1. SiF2CH3 adsorbed on Mo(110): rev-vdW-DF2 Bader net charge Q_ads -0.48 e, work function change upon adsorption at one adsorbate per 1.12 nm² -0.23 eV, largest harmonic frequency of the adsorbed species 3035 1/cm
2. cyclo[CH(O)CH2CH2CHCHCH2CH2CH] surface species on ruthenium (0001): rev-vdW-DF2 Bader net charge Q_ads -0.95 e, work function change upon adsorption at one adsorbate per 1.02 nm² -1.22 eV, largest harmonic frequency of the adsorbed species 2988 1/cm